Simulation summary

r2SCAN predicts that an O atom (bonded to 2 Ga and 1 Zn; 3.36 Å from the defect) at interstitial H (charge +1; as a hydroxyl; nearest metals Zn at 2.5 Å, In at 2.5 Å, Zn at 2.7 Å, In at 2.8 Å and Ga at 3.5 Å) in In-Ga-Zn oxide (amorphous, 3:1:2 metal atomic ratio) (remark: not checked against measurements; a learned potential made the glass; includes a lasting rearrangement of the glass; without the cell's charged background, about 0.2 eV higher per unit of positive charge; with the core hole its sign may differ) has an initial-state O 1s core-level binding energy shift relative to the O average in the defect-free film of 0.55 eV and an initial-state oxygen 1s core-electron binding energy minus that of the same atom without the defect of 0.51 eV. r2SCAN gives an O atom (bonded to 1 In, 1 Ga and 1 Zn; 3.88 Å from the defect) at an O vacancy holding one H (charge +1; as H on metal; the missing O was bonded to 2 In, 1 Ga and 1 Zn; nearest metals In at 2.0 Å, Zn at 2.1 Å, Ga at 2.2 Å, In at 2.8 Å and Zn at 3.2 Å) in amorphous InGaZnO4 (remark: not checked against measurements; a learned potential made the glass; without the cell's charged background, about 0.2 eV higher per unit of positive charge; with the core hole its sign may differ) an initial-state O 1s core-level binding energy shift relative to the O average in the defect-free film of -0.23 eV and an initial-state oxygen 1s core-electron binding energy minus that of the same atom without the defect of 0.04 eV. r2SCAN predicts that an O atom (neighbours Zn at 1.90 Å (which has 3 O), Zn at 1.98 Å (4 O), Zn at 2.00 Å (4 O), In at 2.24 Å (6 O); 2.55 Å from the defect) at an O vacancy (charge +2; the missing O was bonded to 2 In and 2 Zn; nearest metals Zn at 2.1 Å, In at 2.1 Å, In at 2.5 Å, Zn at 2.7 Å and Zn at 3.3 Å) in In-Ga-Zn oxide (amorphous, 1:1:2 metal atomic ratio) (remark: not checked against measurements; a learned potential made the glass; without the cell's charged background, about 0.2 eV higher per unit of positive charge; with the core hole its sign may differ) has an initial-state O 1s core-level binding energy shift relative to the O average in the defect-free film of 0.50 eV and an initial-state oxygen 1s core-electron binding energy minus that of the same atom without the defect of 0.66 eV. r2SCAN predicts that an O atom (bonded to 1 In, 2 Ga and 1 Zn; 3.55 Å from the defect) at an O vacancy (charge +2; the missing O was bonded to 2 In and 2 Zn; nearest metals In at 2.0 Å, Zn at 2.4 Å, In at 2.7 Å, Zn at 2.8 Å and In at 3.4 Å) in In-Ga-Zn oxide (amorphous, 4:1:1 metal atomic ratio) (remark: not checked against measurements; a learned potential made the glass; includes a lasting rearrangement of the glass; without the cell's charged background, about 0.2 eV higher per unit of positive charge; with the core hole its sign may differ) has an initial-state O 1s core-level binding energy shift relative to the O average in the defect-free film of -0.20 eV and an initial-state oxygen 1s core-electron binding energy minus that of the same atom without the defect of -0.08 eV. r2SCAN predicts that an O atom (bonded to 4 In; 3.25 Å from the defect) at an O vacancy (charge 0; the missing O was bonded to 3 In; nearest metals In at 1.9 Å, In at 2.0 Å, In at 2.3 Å, In at 3.5 Å and In at 3.8 Å) in In-Ga-Zn oxide (amorphous, 10:1:1 metal atomic ratio) (remark: not checked against measurements; a learned potential made the glass; it may ionize in a larger cell; with the core hole its sign may differ) has an initial-state O 1s core-level binding energy shift relative to the O average in the defect-free film of 0.21 eV and an initial-state oxygen 1s core-electron binding energy minus that of the same atom without the defect of 0.07 eV. r2SCAN gives an O atom (bonded to 2 In, 1 Ga and 1 Zn; 3.77 Å from the defect) at interstitial H (charge +1; as a hydroxyl; nearest metals In at 2.7 Å, Ga at 2.9 Å, In at 2.9 Å, Ga at 3.2 Å and Ga at 3.3 Å) in In-Ga-Zn oxide (amorphous, 1:2:1 metal atomic ratio) (remark: not checked against measurements; a learned potential made the glass; includes a lasting rearrangement of the glass; without the cell's charged background, about 0.2 eV higher per unit of positive charge; with the core hole its sign may differ) an initial-state O 1s core-level binding energy shift relative to the O average in the defect-free film of -0.12 eV and an initial-state oxygen 1s core-electron binding energy minus that of the same atom without the defect of -0.52 eV. r2SCAN gives an O atom (bonded to 1 In and 3 Zn; 3.10 Å from the defect) at an O vacancy (charge 0; the missing O was bonded to 2 In and 2 Zn; nearest metals Zn at 1.6 Å, In at 2.0 Å, Zn at 2.1 Å, In at 2.3 Å and Zn at 3.4 Å) in amorphous In-Zn oxide (In:Zn = 1:1) (remark: not checked against measurements; a learned potential made the glass; it may ionize in a larger cell; with the core hole its sign may differ) an initial-state O 1s core-level binding energy shift relative to the O average in the defect-free film of 0.36 eV and an initial-state oxygen 1s core-electron binding energy minus that of the same atom without the defect of 0.10 eV. r2SCAN predicts that an O atom (bonded to 1 In, 1 Ga and 1 Zn; to 1 In, 2 Ga and 1 Zn without the defect; 2.93 Å from the defect) at an O vacancy (charge +2; the missing O was bonded to 3 In and 1 Ga; nearest metals In at 2.0 Å, In at 2.4 Å, In at 2.7 Å, Ga at 2.9 Å and In at 3.2 Å) in In-Ga-Zn oxide (amorphous, 4:2:3 metal atomic ratio) (remark: not checked against measurements; a learned potential made the glass; without the cell's charged background, about 0.2 eV higher per unit of positive charge; with the core hole its sign may differ) has an initial-state O 1s core-level binding energy shift relative to the O average in the defect-free film of -0.35 eV and an initial-state oxygen 1s core-electron binding energy minus that of the same atom without the defect of -0.48 eV. r2SCAN gives an O vacancy holding one H (charge -1; with two electrons trapped on metals) in In-Ga-Zn oxide (amorphous, 5:1:6 metal atomic ratio) (remark: not checked against measurements; a learned potential made the glass; without the cell's charged background, about 0.2 eV higher per unit of positive charge; with the core hole its sign may differ; most sites may ionize in a larger cell; some sites aren't minima in HSE06; some sites include a lasting rearrangement of the glass; most sites are probably less stable than at charge +1) an O 1s core-level shift ΔEB in the initial-state approximation, averaged over all O within 4 Å of the defect and referenced to those atoms without the defect (mean value for 12 sites) of -0.03 eV, an initial-state ΔEB(O 1s) (mean for the defect's O neighbors within 4 Å, referenced to the same atoms in the defect-free cell, lowest of 12 sites) of -0.14 eV and an initial-state ΔEB(O 1s) (mean for the defect's O neighbors within 4 Å, referenced to the same atoms in the defect-free cell, highest of 12 sites) of 0.06 eV. r2SCAN predicts that an O atom (bonded to 4 Zn; 3.09 Å from the defect) at an O vacancy holding one H (charge -1; as H on metal; the missing O was bonded to 4 Zn; nearest metals Zn at 1.3 Å, Zn at 1.7 Å, Zn at 1.7 Å, Zn at 2.8 Å and In at 3.3 Å) in amorphous In-Zn mixed oxide with a molar In-to-Zn ratio of 1:3 (remark: not checked against measurements; a learned potential made the glass; it may ionize in a larger cell; metals trap two of the electrons, and in HSE06 such forms are almost never as stable as charge +1; includes a lasting rearrangement of the glass; without the cell's charged background, about 0.2 eV higher per unit of positive charge; with the core hole its sign may differ) has an initial-state O 1s core-level binding energy shift relative to the O average in the defect-free film of 0.06 eV and an initial-state oxygen 1s core-electron binding energy minus that of the same atom without the defect of -0.01 eV. r2SCAN predicts that an O atom (bonded to 4 In; 3.15 Å from the defect) at an O vacancy holding two H (charge 0; as two H on metals; the missing O was bonded to 3 In and 1 Zn; nearest metals In at 2.0 Å, In at 2.5 Å, Zn at 2.5 Å, In at 2.7 Å and In at 2.8 Å) in In-Ga-Zn oxide (amorphous, 5:1:3 metal atomic ratio) (remark: not checked against measurements; a learned potential made the glass; includes a lasting rearrangement of the glass; with the core hole its sign may differ) has an initial-state O 1s core-level binding energy shift relative to the O average in the defect-free film of 0.10 eV and an initial-state oxygen 1s core-electron binding energy minus that of the same atom without the defect of 0.04 eV. r2SCAN gives an O atom (bonded to 3 In; 3.26 Å from the defect) at interstitial H (charge +1; as a hydroxyl; nearest metals Ga at 2.4 Å, In at 2.7 Å, Ga at 2.8 Å, Ga at 3.0 Å and In at 3.2 Å) in amorphous In-Ga mixed oxide with a molar In-to-Ga ratio of 2:1 (remark: not checked against measurements; a learned potential made the glass; without the cell's charged background, about 0.2 eV higher per unit of positive charge; with the core hole its sign may differ) an initial-state O 1s core-level binding energy shift relative to the O average in the defect-free film of -0.39 eV and an initial-state oxygen 1s core-electron binding energy minus that of the same atom without the defect of 0.03 eV. r2SCAN predicts that an O atom (bonded to 3 Ga; 3.22 Å from the defect) at an O vacancy (charge +2; the missing O was bonded to 2 Ga and 1 Zn; nearest metals Zn at 2.6 Å, Ga at 2.9 Å, Ga at 3.0 Å, Ga at 3.1 Å and Ga at 3.2 Å) in amorphous Ga-Zn mixed oxide with a molar Ga-to-Zn ratio of 2:1 (remark: not checked against measurements; a learned potential made the glass; without the cell's charged background, about 0.2 eV higher per unit of positive charge; with the core hole its sign may differ) has an initial-state O 1s core-level binding energy shift relative to the O average in the defect-free film of 0.34 eV and an initial-state oxygen 1s core-electron binding energy minus that of the same atom without the defect of -0.16 eV. r2SCAN predicts that an O atom (bonded to 2 In, 1 Ga and 1 Zn; 2.96 Å from the defect) at interstitial H (charge +1; as a hydroxyl; nearest metals In at 2.6 Å, Ga at 2.6 Å, In at 2.7 Å, Ga at 2.8 Å and In at 2.8 Å) in In-Ga-Zn oxide (amorphous, 2:1:1 metal atomic ratio) (remark: not checked against measurements; a learned potential made the glass; without the cell's charged background, about 0.2 eV higher per unit of positive charge; with the core hole its sign may differ) has an initial-state O 1s core-level binding energy shift relative to the O average in the defect-free film of 0.45 eV and an initial-state oxygen 1s core-electron binding energy minus that of the same atom without the defect of 0.10 eV. r2SCAN gives an O atom (bonded to 1 Ga and 2 Zn; 3.60 Å from the defect) at an O vacancy holding two H (charge 0; as two H on metals; the missing O was bonded to 1 In, 1 Ga and 2 Zn; nearest metals Zn at 1.7 Å, Ga at 1.9 Å, Zn at 2.3 Å, In at 2.4 Å and Zn at 3.5 Å) in In-Ga-Zn oxide (amorphous, 1:3:2 metal atomic ratio) (remark: not checked against measurements; a learned potential made the glass; with the core hole its sign may differ) an initial-state O 1s core-level binding energy shift relative to the O average in the defect-free film of -0.60 eV and an initial-state oxygen 1s core-electron binding energy minus that of the same atom without the defect of -0.01 eV. r2SCAN gives an O atom (bonded to 1 In and 2 Ga; to 1 In and 3 Ga without the defect; 2.75 Å from the defect) at an O vacancy holding one H (charge -1; as H on metal; the missing O was bonded to 3 In and 1 Ga; nearest metals In at 2.0 Å, Ga at 2.1 Å, In at 2.2 Å, In at 2.4 Å and Ga at 3.2 Å) in amorphous In-Ga mixed oxide with a molar In-to-Ga ratio of 1:1 (remark: not checked against measurements; a learned potential made the glass; it may ionize in a larger cell; metals trap two of the electrons, and in HSE06 such forms are almost never as stable as charge +1; without the cell's charged background, about 0.2 eV higher per unit of positive charge; with the core hole its sign may differ) an initial-state O 1s core-level binding energy shift relative to the O average in the defect-free film of 0.41 eV and an initial-state oxygen 1s core-electron binding energy minus that of the same atom without the defect of -0.17 eV. r2SCAN predicts that an O atom (bonded to 1 In and 3 Zn; 2.82 Å from the defect) at an O vacancy holding one H (charge +1; as H on metal; the missing O was bonded to 2 In and 2 Zn; nearest metals In at 2.1 Å, Zn at 2.2 Å, Zn at 2.6 Å, In at 2.6 Å and Zn at 3.3 Å) in amorphous In-Zn mixed oxide with a molar In-to-Zn ratio of 2:1 (remark: not checked against measurements; a learned potential made the glass; without the cell's charged background, about 0.2 eV higher per unit of positive charge; with the core hole its sign may differ) has an initial-state O 1s core-level binding energy shift relative to the O average in the defect-free film of -0.24 eV and an initial-state oxygen 1s core-electron binding energy minus that of the same atom without the defect of -0.27 eV. r2SCAN predicts that an O atom (bonded to 3 In and 1 Zn; 2.80 Å from the defect) at interstitial H (charge -1; as H on metal; nearest metals In at 1.8 Å, In at 2.2 Å, Ga at 2.9 Å, In at 3.0 Å and Zn at 3.7 Å) in In-Ga-Zn oxide (amorphous, 3:1:1 metal atomic ratio) (remark: not checked against measurements; a learned potential made the glass; usually not the lowest form at this charge; includes a lasting rearrangement of the glass; without the cell's charged background, about 0.2 eV higher per unit of positive charge; with the core hole its sign may differ) has an initial-state O 1s core-level binding energy shift relative to the O average in the defect-free film of -0.13 eV and an initial-state oxygen 1s core-electron binding energy minus that of the same atom without the defect of -0.14 eV. r2SCAN gives an O atom (neighbours Zn at 1.88 Å (which has 3 O), In at 2.16 Å (5 O), In at 2.23 Å (6 O), In at 2.51 Å (6 O); 2.62 Å from the defect) at an O vacancy (charge +2; the missing O was bonded to 2 In and 2 Zn; nearest metals In at 2.2 Å, Zn at 2.3 Å, Zn at 2.4 Å, In at 2.6 Å and Zn at 3.4 Å) in amorphous In-Zn mixed oxide with a molar In-to-Zn ratio of 1:2 (remark: not checked against measurements; a learned potential made the glass; includes a lasting rearrangement of the glass; without the cell's charged background, about 0.2 eV higher per unit of positive charge; with the core hole its sign may differ) an initial-state O 1s core-level binding energy shift relative to the O average in the defect-free film of 0.43 eV and an initial-state oxygen 1s core-electron binding energy minus that of the same atom without the defect of 0.96 eV. r2SCAN predicts that an O atom (bonded to 3 Ga; 2.73 Å from the defect) at an O vacancy holding one H (charge +1; as H on metal; the missing O was bonded to 3 Ga; nearest metals Ga at 1.8 Å, Ga at 2.0 Å, Ga at 2.0 Å, Zn at 3.2 Å and Ga at 3.4 Å) in amorphous Ga-Zn oxide (Ga:Zn = 5:1) (remark: not checked against measurements; a learned potential made the glass; includes a lasting rearrangement of the glass; without the cell's charged background, about 0.2 eV higher per unit of positive charge; with the core hole its sign may differ) has an initial-state O 1s core-level binding energy shift relative to the O average in the defect-free film of 0.43 eV and an initial-state oxygen 1s core-electron binding energy minus that of the same atom without the defect of 0.42 eV. r2SCAN gives an O atom (bonded to 2 Ga and 1 Zn; 3.02 Å from the defect) at an O vacancy (charge 0; the missing O was bonded to 3 Ga; nearest metals Ga at 1.6 Å, Ga at 1.7 Å, Ga at 2.4 Å, Ga at 2.8 Å and Ga at 3.2 Å) in In-Ga-Zn oxide (amorphous, 1:4:1 metal atomic ratio) (remark: not checked against measurements; a learned potential made the glass; with the core hole its sign may differ) an initial-state O 1s core-level binding energy shift relative to the O average in the defect-free film of -0.01 eV and an initial-state oxygen 1s core-electron binding energy minus that of the same atom without the defect of 0.01 eV. r2SCAN predicts that an O atom (bonded to 1 In and 2 Ga; 2.52 Å from the defect) at an O vacancy (charge +2; the missing O was bonded to 2 In and 2 Ga; nearest metals In at 2.2 Å, Ga at 2.2 Å, Ga at 2.3 Å, In at 2.4 Å and In at 3.0 Å) in In-Ga-Zn oxide (amorphous, 3:2:1 metal atomic ratio) (remark: not checked against measurements; a learned potential made the glass; includes a lasting rearrangement of the glass; without the cell's charged background, about 0.2 eV higher per unit of positive charge; with the core hole its sign may differ) has an initial-state O 1s core-level binding energy shift relative to the O average in the defect-free film of 0.08 eV and an initial-state oxygen 1s core-electron binding energy minus that of the same atom without the defect of 0.22 eV. r2SCAN predicts that an O atom (bonded to 4 In; 3.06 Å from the defect) (the higher in shift of 2 such) at an O vacancy holding two H (charge 0; as two H on metals; the missing O was bonded to 4 In; nearest metals In at 2.1 Å, In at 2.4 Å, In at 2.7 Å, In at 2.8 Å and In at 3.5 Å) in non-crystalline In₂O₃ (remark: not checked against measurements; a learned potential made the glass; includes a lasting rearrangement of the glass; with the core hole its sign may differ) has an initial-state O 1s core-level binding energy shift relative to the O average in the defect-free film of 0.81 eV and an initial-state oxygen 1s core-electron binding energy minus that of the same atom without the defect of 0.16 eV. r2SCAN gives an O atom (bonded to 1 Ga and 3 Zn; 3.85 Å from the defect) at interstitial H (charge -1; as H on metal; nearest metals Zn at 1.6 Å, Zn at 1.7 Å, Ga at 2.3 Å, Zn at 2.8 Å and In at 3.1 Å) in In-Ga-Zn oxide (amorphous, 1:3:6 metal atomic ratio) (remark: not checked against measurements; a learned potential made the glass; usually not the lowest form at this charge; without the cell's charged background, about 0.2 eV higher per unit of positive charge; with the core hole its sign may differ) an initial-state O 1s core-level binding energy shift relative to the O average in the defect-free film of 0.09 eV and an initial-state oxygen 1s core-electron binding energy minus that of the same atom without the defect of -0.16 eV. r2SCAN predicts that an O atom (bonded to 3 In; 3.48 Å from the defect) at an O vacancy (charge 0; the missing O was bonded to 3 In and 1 Ga; nearest metals Ga at 1.5 Å, In at 1.8 Å, In at 2.4 Å, In at 3.3 Å and Ga at 3.3 Å) in amorphous In-Ga oxide (In:Ga = 3:1) (remark: not checked against measurements; a learned potential made the glass; with the core hole its sign may differ) has an initial-state O 1s core-level binding energy shift relative to the O average in the defect-free film of 0.11 eV and an initial-state oxygen 1s core-electron binding energy minus that of the same atom without the defect of 0.01 eV.